r2SCAN gives ZrNiPt$_2$ [I4/mmm] a density of 14.61 g/cm³, an energy above competing phases of 42 meV/atom, a cohesive energy of 6.30 eV/atom and a states at Fermi level of 0.45 per eV per atom.

r²SCAN+rVV10 gives Bi$_2$HgO$_4$ [C2/m] a density of 9.56 g/cm³, an energy above competing phases of 24 meV/atom and a cohesive energy of 3.53 eV/atom.

r2SCAN predicts that LiAu$_5$ [Cmmm] has a calculated band gap of 0.00 eV.

r2SCAN gives SrMgRhH$_6$ [F$\bar{4}$3m] a magnetic moment of 0.00 μB/atom.

r2SCAN gives CaPtAl [Pnma] a formation energy of -1.03 eV/atom.

HSE06 predicts that NH$_4$InBr$_2$ [P$\bar{4}$m2] has a calculated band gap of 1.58 eV.

r2SCAN gives indium(II) selenide [C2/m] a calculated band gap of 1.48 eV. As measured, InSe (phase not stated) has a band gap of 1.19 eV (single crystal, 293 K).

r2SCAN gives YScB$_4$ [P6/mmm] a magnetic moment of 0.00 μB/atom.

at 2090 nm, r²SCAN carried to HSE06's gap by Miller's rule predicts that Cs$_2$PoSe$_3$ [Cm] (wavelength: 2090) has a largest phase-matched effective d at 2090 nm of 8.27 pm/V, a phase-matched d²/n³ at 2090 nm of 6.92 pm²/V², a powder's d at 2090 nm of 54.20 pm/V and a largest d for like polarisations at 2090 nm of 125.38 pm/V.

r2SCAN predicts that lanthanum trifluoride [Pmmn] has a density of 6.42 g/cm³, an energy above competing phases of 95 meV/atom and a cohesive energy of 6.06 eV/atom. Experiment gives LaF3 (P-3c1) a density of 5.99 g/cm³ and a cohesive energy of 6.13 eV per atom (heats of formation).

PBE+U gives Li$_2$CoF$_4$ [C2/m] a largest atomic moment of 2.62 μB, a magnetisation of 0.00 T and a lead of parallel spins over the best other order of -1 meV per magnetic atom.

r²SCAN+rVV10 gives Ca$_2$RuH$_6$ [Fm$\bar{3}$m] a calculated least direct gap of 2.82 eV.

r2SCAN predicts that Li2SrGeO4 [Pmn21] has a shear modulus of 39.3 GPa and a Young's modulus of 102 GPa.

GW (G0W0@r²SCAN) gives spinel magnesium indium selenide (start: r²SCAN) a calculated band gap of 2.08 eV.

r²SCAN+rVV10 gives HfSiTe$_4$ [C2/m] a formation energy of -0.48 eV/atom.

r²SCAN+rVV10 predicts that Rb$_2$PdC$_2$ [P$\bar{3}$m1] has a density of 3.87 g/cm³, an energy above competing phases of 6 meV/atom and a cohesive energy of 4.32 eV/atom.